DFT results

r²SCANh gives TlBi3Si6O18 (P3, No. 143) a computed minimum direct energy gap of 3.00 eV, a computed band gap in the presence of spin-orbit coupling of 2.94 eV, a mass per unit volume of 5.64 g/cm^3 and an energy above the convex hull of competing phases of 44 meV per atom. r²SCAN+U gives ordered Ba0.25Ca0.75NiS2O8 (C2, No. 5) an atomic volume of 12 Å³/atom. DD-r²SCANH with spin-orbit coupling predicts that K16TiSi7Se8S16 (Cm, No. 8) has a computed energy gap of 4.1 eV. r²SCAN predicts that the (131) surface of Ca2Pd3 (Cmce) has a surface energy of 1.0 J m⁻². HSE gives the calcium bismuth tantalum oxide CaBiTaO5 (P1, No. 1) an atomic volume of 14 Å³/atom. r²SCAN+rVV10 predicts that the Pd-Cu-Al compound Pd4Cu5Al (P-1, No. 2) has an atomic volume of 13 Å³/atom. r²SCAN predicts that a (201) slab of zirconium cobalt silicide ZrCoSi (Pnma, No. 62) has a vacuum work function of 3.9 eV. r²SCAN predicts that a (1-10) slab of Bi17In6SbO36 (P1, No. 1) has a surface energy of 0.4 J m⁻². the study of a defect (r²SCAN, against HSE06's band edges) gives H at an interstitial site in Ag3NSeO3 (R3c, No. 161) a formation energy of the defect with the Fermi level at mid-gap, under growth conditions that favour it of 0.85 eV. r²SCAN gives ordered Ge0.5Si0.5S2 (I-4, No. 82) a CB to CB+1 separation ΔE at the CBM k-point of 1.32 eV, a minimum VB1–VB2 splitting over states near the VBM of 0.19 eV, a hole effective mass in the lightest direction of 1.53 m₀, a mh* along the heaviest direction of 1.63 m₀, a depth of the highest opposite-spin valence state below the valence band maximum of 0.00 eV and a separation ΔE between the top valence band and the next lower band at the hole band edge of 0.58 eV. r²SCAN+U predicts that NiV2Te2O10 (P-1, No. 2) has a ΔEf of -1.7 eV atom⁻¹. r²SCAN predicts that a (001) slab of Mg-Zr compound Mg2Zr (C2/m, No. 12) (remark: on (001), with the saddle 0.22 eV below the gas) has a H2O dissociation barrier starting from the gas-phase molecule at the r2SCAN level of 0.00 eV. r²SCAN gives the yttrium rhodium germanide YRh2Ge2 (I4/mmm, No. 139) a mass per unit volume of 8.39 g/cm^3, an energy above the convex hull of competing phases of -40 meV per atom, an energy of cohesion of 5.50 eV atom⁻¹ and a density of states at the Fermi level of 0.48 per eV per atom. r²SCAN gives the palladium tin silicide Pd5SnSi (P4/mmm, No. 123) a ΔEf of -0.6 eV atom⁻¹. r²SCAN predicts that the strontium nickel arsenide SrNi2As2 (I4/mmm, No. 139) has a γ (most stable face and termination) of 0.59 J m⁻². r²SCAN gives Sc4N (C2/c) a mass per unit volume of 3.25 g/cm^3, an energy above the convex hull of competing phases of 99 meV per atom, an energy of cohesion of 4.96 eV atom⁻¹ and a density of states at the Fermi level of 0.84 per eV per atom.